According to PET-OMat-S+D3(BJ) (machine-learned potential), ordered InP0.5Sb0.5 (C2) has a formation energy of -0.08 eV per atom.